Calculated properties

YSc2N3 [Immm]; PET-MAD-S 1.6 (machine-learned potential); Hill-averaged shear modulus GH 142.0 GPa; Hill Young's modulus EH 334.0 GPa; VRH Poisson's ratio 0.176; longitudinal wave velocity of the polycrystalline aggregate 8.585 km/s; polycrystalline shear wave velocity 5.381 km/s; θD from the mean sound velocity 760.9 K
α-quartz SiO2 [P3121], (10-10) surface, 5.7 Å film; Vashishta (force field); γ_surf 0.29 J m-2 [expt.: surface energy 1 J/m² (quartz, single crystal, (10-10) face)]
(100)-oriented orthorhombic PtPdSi2 surface [Pmn21, #31], thickness t = 5.3 Å; PBE (remark: doubtful: it includes the strain energy of another functional's geometry); γ_surf 1.46 J m-2
SbVSe4 [P-6m2]; PBE+D3(BJ); a 3.467 Å; unit cell dimension c 12.82 Å
(110)-oriented CsCl-type CsH surface, thickness t = 10.9 Å; HSEsol; EA 0.76 eV
θ-TaN [P-6m2], Zr substituting for Ta, 1 in 18; r2SCAN (remark: doubtful); electronic density of states near the Fermi level (within about 0.4 eV) 0.127 states/eV per atom
Sb, (10-11) slab, ~11 Å thick, outermost Sb replaced by Sn; PBEsol (remark: doubtful: the cells may differ in a second way, such as a distortion that only some of them made, so their differences needn't come from the stated change); work function Φ 4.19 eV
rhombohedral Bi2Te2Se [R-3m, #166], 2D sheet, 1-layer-thick film; HSE06@PBE; VBM depth below vacuum 5.65 eV
PtNiGeSi [P21/m], (010) surface, 7.2 Å film; PBE; work function Φ 4.70 eV
orthorhombic HfNbGe4 [F222, #22]; WC; computed band-gap energy 0.00 eV
monoclinic ZrTiH2 [Pm, #6]; vdW-DF-cx; atomic volume 11.3 Å^3/atom
2H-SnS2 [P-3m1], sheet, 1 layer; PBE+D3(BJ); enthalpy of formation -0.48 eV atom⁻¹
(10-11)-oriented rhombohedral C4Si surface [R-3m, #166], thickness t = 7.1 Å; LDA (remark: doubtful: it includes the strain energy of another functional's geometry); γ_surf 2.53 J m-2
(11-20)-oriented rhombohedral AlB3P2As2 surface [R3m, #160], thickness t = 5.1 Å; PET-OMAD-S (machine-learned potential); γ_surf 1.22 J m-2
alpha-Ti [P63/mmc], (0001) surface, 13.9 Å film; r2SCAN; work function Φ 4.54 eV [expt.: work function 4.45 eV (hcp, (0001) face)]
rhombohedral SnSi3C2Ge2 [R3m, #160], bismuth substituting for tin (Bi_Sn), 1-in-4 replacement; PBEsol; electronic density of states near the Fermi level (within about 0.4 eV) 0.193 states/eV per atom
chalcopyrite ZnGeP2; PBEsol (remark: doubtful: it includes the strain energy of another functional's geometry); enthalpy of formation -0.20 eV atom⁻¹ [expt.: formation enthalpy -96.7 kJ/mol]
monoclinic AlB5N6 [Cm, #8], phosphorus substituting for nitrogen (P_N) (site 3 of 6), 1-in-24 replacement; HSE06@PBE; computed widest band gap in the vicinity of the Fermi level 5.353 eV; computed ε(lowest unoccupied) − ε(highest occupied) 5.353 eV
(100)-oriented orthorhombic Ga2SeS surface [Pmn21, #31], thickness t = 9.3 Å; r2SCAN; VBM depth below vacuum 5.42 eV
monoclinic TiSnSe4 [P2/m, #10], 2D sheet, number of layers: 2; r2SCAN+rVV10; electronic density of states near the Fermi level (within about 0.2 eV) 0.193 states/eV per atom
monoclinic GeSi2O6 [C2, #5]; PBEsol; a 8.664 Å; cell length b 4.932 Å; unit cell dimension c 5.512 Å
trigonal NbSSe [P-3m1, #164], 2D sheet, number of layers: 4; PBE+D3(BJ); energy of cleavage 0.55 J m-2
trigonal ScGe2SbS5 [P3m1, #156]; LDA (remark: doubtful: it includes the strain energy of another functional's geometry); enthalpy of formation -0.80 eV atom⁻¹
monoclinic SnSi4 [Cm, #8]; HSE06; computed widest band gap in the vicinity of the Fermi level 0.635 eV; computed ε(lowest unoccupied) − ε(highest occupied) 0.635 eV